Q: What does LDA (VWN) give for orthorhombic NbPt2 in Immm?
A: The density of states within about 0.2 eV of the Fermi level is 0.555 states/eV per atom and the mean Fermi velocity is 6.105 10⁵ m/s.

Q: What does r2SCAN give for a neutral missing nitrogen atom (v_N) (site 2 of 4) in trigonal In3N2P in P3m1 (36-atom cell)?
A: The density of states within about 0.4 eV of the Fermi level is 0.132 states/eV per atom.

Q: What does r2SCAN give for rhombohedral Au2CuSn in R3m?
A: The density of states within about 0.4 eV of the Fermi level is 0.330 states/eV per atom.

Task: estimate the PBEsol result for tetragonal Ba2SbH in P4/nmm.
Answer: hole mass (harmonic mean over directions) 0.269 m_e

Q: What does PBEsol give for a neutral missing barium atom (v_Ba) in monoclinic Ba2Zr3O8 in C2/m (26-atom cell, from the pure elements) (remark: doubtful: the cell isn't fully relaxed)?
A: The formation energy is 9.76 eV.

Task: estimate the PBEsol result for tetragonal La2Ni2O5 in P42/m.
Answer: formation energy -2.34 eV per atom

Q: What does MS-PBEl give for a neutral missing platinum atom (Va_Pt) (site 1 of 4) in monoclinic VMoPt4Si6 in Pm (24-atom cell, from the pure elements) (remark: doubtful: it includes the strain energy of another functional's geometry)?
A: The formation energy is 2.82 eV.

Q: What does HSE06 give for a neutral nickel-on-tungsten antisite (Ni_W) in tetragonal WRu2Ni in P4/mmm (32-atom cell)?
A: The density of states within about 0.4 eV of the Fermi level is 0.478 states/eV per atom.